Computed values

| formula | case | method | remark | result |
|---|---|---|---|---|
| MoOCl3* → MoOCl2* + Cl* on Mo(110) precovered with 7.1 CH3/nm² | 1.12 nm² surface supercell | r2SCAN+rVV10//rev-vdW-DF2 | the same calculation in rev-vdW-DF2 missed its lab check on clean surfaces' barriers; the barrier may be too high, as the path starts above the reactants' lowest state; the saddle has no imaginary mode on a rigid slab; the layer rearranges into a higher form than its reference, and a lower one may exist; an earlier saddle may be higher | apparent activation energy relative to the gas-phase reactant -1.99 eV; coverage-induced shift of the transition-state energy from its clean-surface value, both relative to the gas phase 3.58 eV |
| N2H4* dissociation to NH2NH* and H* on the Ir(111) surface with 1.9 preadsorbed EtCp ligands per nm² | 1.61 nm² surface supercell | r2SCAN+rVV10//rev-vdW-DF2 | the same calculation in rev-vdW-DF2 missed its lab check on clean surfaces' barriers; any barrier to entering the layer is left out | apparent activation energy relative to the gas-phase reactant -0.74 eV |
| reaction Rh(acac)(cod)* → Rh(cod)* + acac* on Rh(211) precovered with 7.9 NH per nm² | 1.78 nm² cell, acac: acetylacetonate, cod: 1,5-cyclooctadiene | RPBE//rev-vdW-DF2 | any barrier to entering the layer is left out | apparent activation energy relative to the gas-phase reactant 1.81 eV |
| the reaction Ru(MeCp)2* → Ru(cyclo[C(CH2)CHCHCHCH])(MeCp)* + H* on Ru(0001) precovered with 7.5 CO per nm² | 1.59 nm² cell | r2SCAN+rVV10//rev-vdW-DF2 | the same calculation in rev-vdW-DF2 missed its lab check on clean surfaces' barriers; any barrier to entering the layer is left out | apparent activation energy relative to the gas-phase reactant -1.65 eV |
| SiCl3OC(CH3)(CHC(CH3)(O))(a) → SiCl2OC(CH3)(CHC(CH3)(O))(a) + Cl(a) on CoSi2 (110) with Co/Si termination | - | RPBE//rev-vdW-DF2 | DFT didn't follow the whole path | apparent activation energy relative to the gas-phase reactant 0.89 eV |
| dissociation of adsorbed Co(CO)3(NO) into adsorbed Co(CO)2(NO) and CO on mixed Al/Co-terminated CoAl(110) precovered with 14.3 aluminum atoms per nm² | 0.91 nm² surface supercell | r2SCAN+rVV10//rev-vdW-DF2 | the same calculation in rev-vdW-DF2 missed its lab check on clean surfaces' barriers; the surface itself rearranges; only an estimate, as no saddle converged; the slab's lower magnetic state isn't used | apparent activation energy relative to the gas-phase reactant -2.54 eV; coverage-induced shift of the transition-state energy from its clean-surface value, both relative to the gas phase 0.58 eV |
| cleavage of WOCl4* into WOCl3* + Cl* on a tetragonal WSi2(112) slab terminated by Si and pre-covered by 4.8 CH3 per nm² | 1.24 nm² surface supercell | r2SCAN+rVV10//rev-vdW-DF2 | the same calculation in rev-vdW-DF2 missed its lab check on clean surfaces' barriers; the surface itself rearranges; the layer rearranges into a higher form than its reference, and a lower one may exist; DFT didn't follow the whole path | apparent activation energy relative to the gas-phase reactant 0.41 eV |
| the reaction NbF5* → NbF4* + F* on Si-terminated NbSi2(10-12) precovered with 13.7 Si per nm² | 1.53 nm² cell | RPBE//rev-vdW-DF2 | the layer has a lower arrangement that the search missed; the top lies below the separated reactants or products | apparent activation energy relative to the gas-phase reactant -0.25 eV; coverage-induced shift of the transition-state energy from its clean-surface value, both relative to the gas phase -0.88 eV |
| MoO2Br2* → MoO2Br* + Br* step on Si-terminated Mo3Si(110) at a CH3 precoverage of 7.4 nm⁻² | 1.35 nm² surface supercell | rev-vdW-DF2 | this method missed its lab check on clean surfaces' barriers; the layer has a lower arrangement that the search missed; the surface itself rearranges; the layer rearranges into a higher form than its reference, and a lower one may exist | apparent activation energy relative to the gas-phase reactant 0.22 eV; coverage-induced shift of the transition-state energy from its clean-surface value, both relative to the gas phase 3.10 eV |
| reaction AlH3(N(CH3)3)* → AlH3* + N(CH3)3* on Al-terminated RuAl(100) precovered with 22.3 Ru per nm² | 1.07 nm² surface supercell | optB88-vdW//rev-vdW-DF2 | the same calculation in rev-vdW-DF2 missed its lab check on clean surfaces' barriers; the layer has a lower arrangement that the search missed; the program warned about an electronic state; the layer is metastable | apparent activation energy relative to the gas-phase reactant -3.83 eV; coverage-induced shift of the transition-state energy from its clean-surface value, both relative to the gas phase -2.50 eV |
| MoOCl4* dissociation into MoOCl3* and Cl* on the Si-terminated (112) surface of tetragonal MoSi2 with 5.6 preadsorbed I atoms per nm² | 1.24 nm² surface supercell | RPBE//rev-vdW-DF2 | the surface itself rearranges; the layer rearranges into a higher form than its reference, and a lower one may exist; the search may have missed a lower arrangement of the layer; any barrier to entering the layer is left out | apparent activation energy relative to the gas-phase reactant 0.84 eV |